Task: estimate the r²SCAN result for an O atom (bonded to 3 Ga; 3.29 Å from the defect) at an O vacancy (charge 0; the missing O was bonded to 2 Ga and 1 Zn; nearest metals Ga at 1.4 Å, Zn at 1.7 Å, Ga at 1.8 Å, Zn at 3.3 Å and Ga at 3.5 Å) in amorphous Ga-Zn oxide (Ga:Zn = 2:1) (remark: such values missed their lab check; a learned potential made the glass).
Answer: C_Q(¹⁷O) 5.06 MHz and electric field gradient asymmetry parameter 0.59

Task: estimate the r²SCAN result for an O atom (bonded to 2 In and 1 Zn; to 2 In and 2 Zn without the defect; 2.88 Å from the defect) at an O vacancy with one H 2.9 Å away (charge -1; as H on metal; the missing O was bonded to 1 In and 3 Zn; the metals nearest to the vacant site are Zn at 1.5 Å, Zn at 1.6 Å, Zn at 1.9 Å, In at 2.7 Å and In at 2.9 Å) in amorphous In-Zn oxide (In:Zn = 1:2) (remark: such values missed their lab check; a learned potential made the glass; metals trap two of the electrons, and in HSE06 such forms are almost never as stable as charge +1).
Answer: C_Q(¹⁷O) 3.82 MHz and electric field gradient asymmetry parameter 0.27